At the MACE-MPA-0 (machine-learned potential) level, CdScAlSe3Te (space group P1) (remark: without LO-TO splitting) shows a highest Γ-point phonon frequency of 306 cm-1.